Computed values

Q: What does DD-r2SCAN give for Ge on Zr's site next to Sr on Zr's site in monoclinic ZrO2 (P21/c) (in its lowest form at each charge) (remark: the pair may not be bound; its two charges lie on unlike sites or axes; not checked against measurements)?
A: The (4-/2-) transition level above the valence band is 4.84 eV, the shift per unit pressure of the (-2/-4) defect level measured from the valence band edge, E$_{T}$ − E$_{V}$ is 50 meV/GPa and the d[E$_{C}$ − ε(-2/-4)]/dP is -48 meV/GPa.

Q: What does RPBE on rescaled PBEsol geometries give for the step edge parallel to [011] between (100) terraces of platinum (Fm$\bar{3}$m, cubic) (vicinal model: unreconstructed (7 $\bar{1}$ 1), single-height steps, terrace width = 9.7 Å) (remark: such dipoles came out smaller than the few measured ones)?
A: The step dipole moment per repeat unit (positive when it reduces the work function) is 0.047 D.

Task: estimate the r2SCAN+rVV10 result for the band of the antisymmetric deformation of CH3 bonded to Si (mixed with the antisymmetric deformation of CH3 bonded to Al; 4 modes per cell) at the reacting site after the step SiMe3* → SiMe2* + Me* (earlier: SiMe3(NMe2) dissociates at its bond to NMe2) on adsorbate-free Al(111) (1.1 nm² surface cell) (remark: such values missed their lab check in r2SCAN+rVV10; the product may have lower forms).
Answer: ν̃_harm of the band's lowest-wavenumber component 1422 1/cm and harmonic wavenumber of the highest mode in the band 1444 1/cm

Task: estimate the HSE06-D3(BJ)//r2SCAN+rVV10 result for the reaction Al* + 3 F* + NH3(g) → Al vacancy + AlF2(NH2)(g) + HF(g) at a top Al atom (originally bonded to 6 F) on alpha-AlF$_{3}$ (01$\bar{1}$2), 6-fold coordinated site (1.92 nm² supercell) (remark: r2SCAN+rVV10 missed its lab check on which materials etch).
Answer: energy change of the overall reaction per etched atom 6.10 eV

Task: estimate the RPBE//r2SCAN+rVV10 result for the reaction Sr(NH2)2* → Sr vacancy + Sr(NH2)2(g) at a top Sr atom (originally bonded to 7 F) on (111) SrF$_{2}$ surface (1.29 nm² supercell) (remark: not checked against measurements).
Answer: desorption energy of the volatile etch product 4.27 eV

Q: What does r2SCAN give for S at the coincidence interface of Ru(0001) with Ta-terminated WC-type TaN(0001) (most stable interstitial site, one solute atom per 1.01 nm², matched at 16:13 surface cells, rotated by 13.9°, TaN strained by 2.2% and 2.2%) (remark: not checked against measurements; an idealized interface, with no sites tried inside the TaN)?
A: The E$_{seg}$ relative to a substitutional site in bulk Ru (negative if bound) is -1.11 eV.

Task: estimate the HISS result for a C vacancy near the interface of SiO$_{2}$ on the polar faces of 4H-SiC (model 3) (interface 2: SiO$_{2}$ on the (000$\bar{1}$) C-polar face of 4H-SiC, site 0.7 Å into the 4H-SiC, 4 Si neighbours) (remark: one site in one model; one charge is only metastable; the defect moves or rebonds away from this site; includes a wider rearrangement of the stack; the same calculation in HSE06 missed its lab check).
Answer: +1/0 CTL referenced to the 4H-SiC VBM -0.48 eV, 0/-1 CTL referenced to the 4H-SiC VBM 5.89 eV and 0/-2 CTL referenced to the 4H-SiC VBM 4.66 eV

Task: estimate the r2SCAN result for the Li$_{\mathrm{Al}}$ defect in ordered Sc$_{0.125}$Al$_{0.875}$N (Cm, monoclinic) (ordered alloy, Wyckoff position 2a, coordinated by 4 N at an average distance of 1.91 Å) (remark: a lower state may be missing; the spin is unsure).
Answer: number of unpaired electrons (q = 0) 0.0, number of unpaired electrons (q = -1) 1 and number of unpaired electrons (q = -2) 0.0

Q: What does HSE06 ΔSCF give for a Hf atom (bonded to 5 O at 2.07 to 2.31 Å and 1 Hf at 3.16 Å; 1.8 Å from the defect's centre; 1.6 Å into the monoclinic HfO2 from the interface) at an O vacancy (charge -1; spin moment 1 μB; 0.8 Å into the monoclinic HfO2 from the interface) in a stack of monoclinic HfO$_{2}$(001)/amorphous SiO$_{2}$ stack (remark: atoms' shifts narrowly missed their lab check; one small model of the interface; the mean of any spin-split line; the frozen core made Hf's shifts 21% too large in test molecules)?
A: The Hf 4f CLS vs. the same atom with the defect absent is -1.58 eV.

Q: What does transition-state theory on rev-vdW-DF2 with r2SCAN+rVV10's prefactor give for a single Ge adatom on bare wurtzite ZnO(10-10) (remark: the same calculation in r2SCAN+rVV10 missed its lab check on barriers; the adatom is metastable, as it's lower once it enters or rearranges the surface)?
A: The k$_{hop}$,2 per path, second-easiest direction (T = 25 °C) is 8.1e-13 s⁻¹, the k$_{hop}$,2 per path, second-easiest direction (T = 100 °C) is 6.4e-08 s⁻¹, the k$_{hop}$,2 per path, second-easiest direction (T = 250 °C) is 0.025 s⁻¹ and the k$_{hop}$,2 per path, second-easiest direction (T = 400 °C) is 31 s⁻¹.

Q: What does r2SCAN-D4/SMD//B3LYP-D4 give for H$_{3}$PO$_{4}$ attack on the Si–N bond of Si(SiH$_{3}$)$_{3}$–NHSiH$_{3}$ (SiRN cluster model) in water (3 extra explicit H2O, [etchant] = 1 M, direct route, no adduct) (remark: this method missed its lab check; rough, as its top isn't a saddle; ωB97M-V's Si-N barriers are far below those from measured etch rates)?
A: The ΔG‡ at 25 °C (maximum rise in G from the reactants or any prior minimum) is 65.2 kJ/mol and the log10(k$_{Eyring}$/s⁻¹) per bond at 25 °C with 1 mol/L etchant is 1.4.

Task: estimate the r2SCAN+rVV10 result for the band of the symmetric C-H stretch of CH3 bonded to C (2 modes per cell) at the reacting site after the step Ru(dmbd)(CO)3 → Ru(dmbd)(CO)2* + CO (dmbd = 2,3-dimethylbutadiene) on hydroxylated α-Al$_{2}$O$_{3}$(0001) slab bearing 15.3 bridging OH per square nanometer of surface (1.4 nm² surface cell) (remark: not checked against measurements; the product may have lower forms).
Answer: I$_{IR}$ per cell (E ⊥ surface) 31 km/mol

Q: What does DD-PBE0 on HSE06 geometries give for O on N's site next to interstitial H in BN (F-43m) (charge +1, spin 1/2, about C3v symmetry, nucleus: N with 4 B at 1.52 to 1.58 Å, 3.26 Å from the atom with the most spin, mean of 3 alike) (remark: this charge is never the stable one)?
A: The isotropic ¹⁴N hfcc is 0.56 MHz, the dipolar hyperfine coupling T of ¹⁴N (A∥ = A$_{iso}$ + 2T) is 0.28 MHz, the C$_{Q}$(¹⁴N) is -0.44 MHz and the spin density integrated over the atom's Voronoi cell is 0.003 electrons.

Q: What does HSE06 on r2SCAN geometries give for a Ga atom (bonded to 5 O; 2.80 Å from the defect) at interstitial H (charge +1; as a hydroxyl; nearest metals Ga at 2.5 Å, Ga at 2.5 Å, Ga at 2.6 Å, Ga at 2.8 Å and Ga at 2.8 Å) in amorphous Ga2O3 (remark: such values missed their lab check; a learned potential made the glass)?
A: The ⁷¹Ga quadrupole coupling C_Q (eQV_zz/h) is 22.6 MHz.

Q: What does G0W0@ωB97X-D3(BJ)//ωB97X-D3(BJ) give for gaseous AlMe(dmae) (name: (2-dimethylaminoethoxo)(methyl)aluminium) (remark: not checked against measurements)?
A: The electron binding energy of occupied level 13, numbered downward from the highest with degenerate levels taken together is 14.6 eV, the electron binding energy of occupied level 14, numbered downward from the highest with degenerate levels taken together is 14.7 eV, the electron binding energy of occupied level 15, numbered downward from the highest with degenerate levels taken together is 15.0 eV, the electron binding energy of occupied level 16, numbered downward from the highest with degenerate levels taken together is 15.7 eV, the electron binding energy of occupied level 17, numbered downward from the highest with degenerate levels taken together is 16.7 eV and the electron binding energy of occupied level 18, numbered downward from the highest with degenerate levels taken together is 17.4 eV.

Q: What does PBEsol give for Bi_6 supported on CH$_{3}$-passivated Si(111), every top-layer Si atom capped by a single CH$_{3}$ (lowest-lying isomer found, unreacted with the support) (remark: the same calculation in r2SCAN+rVV10 missed its lab check)?
A: The −E$_{form}$ per atom of the adsorbed cluster, relative to isolated adatoms (positive = stable) is 2.35 eV, the adatom detachment energy (one atom, final state an isolated adatom) is 2.92 eV, the cluster binding energy per atom with respect to atoms in vacuum (> 0 if bound) is 2.40 eV, the energy to split into supported clusters of 4 and 2 atoms is 1.51 eV and the energy to split into supported clusters of 3 and 3 atoms is 3.06 eV.

Task: estimate the HSE06 result for the Li$_{\mathrm{i}}$–Al$_{\mathrm{Si}}$ complex in alpha-quartz silicon(IV) oxide (P3$_{2}$21, trigonal) (charge +1, spin 1/2, about C1 symmetry, nucleus: O with 1 Si at 1.61 Å, 1 Al at 1.73 Å and 1 Li at 1.96 Å, 2.76 Å from the atom with the most spin) (remark: HSE06, which gave the structure, may spread the hole too far).
Answer: atomic p spin population ρ$_{p}$ (PAW sphere) 0.062 electrons

Task: estimate the r2SCAN+rVV10 result for the reaction Hf-O + H2S → Hf-SH + H-O of one molecule with one Hf-O bond in amorphous phase of HfO$_{2}$ (one representative 2.28 Å bond, the attacked hafnium having 8 O neighbours and the leaving O having 4 Hf neighbours at 90°, 97° and 100° from the bond, before exposure to the molecule) (remark: a learned potential made the glass).
Answer: net Bader charge of the hafnium atom under attack 2.64 e and AIM charge on the departing oxygen atom -1.33 e

Q: What does LAK on r2SCAN geometries give for an O atom (bonded to 2 In and 1 Ga; 2.62 Å from the defect) at interstitial H (charge -1; as H on metal; nearest metals Zn at 1.6 Å, In at 1.9 Å, In at 2.8 Å, Ga at 3.1 Å and In at 3.4 Å) in amorphous 3:2:1 indium-gallium-zinc oxide (remark: such values missed their lab check; a learned potential made the glass; usually not the lowest form at this charge; includes a lasting rearrangement of the glass)?
A: The oxygen-17 quadrupolar coupling C_Q is 4.96 MHz.

Q: What does r2SCAN+rVV10//rev-vdW-DF2 give for the reaction Rh(MeCp)(chd)* → Rh(cyclo[CH2CHCHCHCHCH])(MeCp)* + H* on Rh(111) precovered with 10.2 H per nm² (1.57 nm² cell, chd: 1,3-cyclohexadiene) (remark: the same calculation in rev-vdW-DF2 missed its lab check on clean surfaces' barriers; the slab's lower magnetic state isn't used)?
A: The forward activation barrier from the adsorbed reactant is 0.79 eV and the transition-state destabilization relative to the clean surface, both energies referenced to the gas (positive = less stable) is 0.14 eV.

Q: What does r2SCAN give for an O atom (bonded to 2 Ga and 1 Zn; 3.83 Å from the defect) at interstitial H (charge +1; as a hydroxyl; nearest metals Zn at 2.4 Å, Zn at 2.5 Å, Ga at 2.6 Å, Zn at 2.7 Å and Ga at 3.0 Å) in gallium zinc oxide (amorphous, 2 Ga per 1 Zn) (remark: such values missed their lab check; a learned potential made the glass; includes a lasting rearrangement of the glass)?
A: The oxygen-17 quadrupolar coupling C_Q is 4.92 MHz and the quadrupolar asymmetry is 0.63.

Task: estimate the RPBE on rescaled r2SCAN geometries result for cleavage fracture on a (0001) plane decorated with In_Ru substitutional defects in elemental ruthenium (P6$_{3}$/mmc, hexagonal) (1 In per 4 primitive in-plane unit cells (planar density 3.95 × 10¹⁴ cm⁻²), electrically neutral cell, fracture plane between layers initially 2.13 Å apart) (remark: not checked against measurements; may be of another magnetic state).
Answer: W$_{sep}$(with In) − W$_{sep}$(pure) per In atom for rigid cleavage -1.68 eV, peak cohesive stress in unrelaxed cleavage, approximated by the stress at r2SCAN's peak-stress opening 28.5 GPa and peak traction change Δσ$_{max}$/σ$_{max}$,0 relative to the pure crystal (estimated at the r²SCAN peak opening) -18.3 %

Task: estimate the G0W0@ωB97X-D3(BJ)//ωB97X-D3(BJ) result for gaseous BH2I (name: iodoborane) (remark: not checked against measurements).
Answer: electron binding energy of occupied level 6, numbered downward from the highest with degenerate levels taken together 21.8 eV

Task: estimate the HSE06 result for the Be$_{\mathrm{i}}$–Mn$_{\mathrm{Ga}}$ complex in wurtzite gallium mononitride (lowest-energy structure taken separately for each charge) (remark: the pair may not be bound; not checked against measurements).
Answer: (+3/+2) charge transition level above the VBM at -1.5% hydrostatic volume change 0.064 eV, (+3/+2) charge transition level above the VBM at +1.5% hydrostatic volume change 0.050 eV, Fermi level above E$_{V}$ at which the stable charge state changes between +3 and +2, with -2% biaxial strain in the (001) plane 0.066 eV, (+3/+2) charge transition level above the VBM at -1% strain under uniaxial stress along [100], most favorable defect orientation 0.059 eV and (+3/+2) charge transition level above the VBM at +1% strain under uniaxial stress along [100], most favorable defect orientation 0.037 eV